Within r2SCAN+rVV10, a 2D sheet of ZrTeS4 (P2/m) (4-layer slab) is found to have an electron affinity of 4.88 eV.

Within HISS+SOC, a 2D sheet of NbSe2Br2 (C2/m) (1L) is found to have a mean electron effective mass of 0.91 electron masses.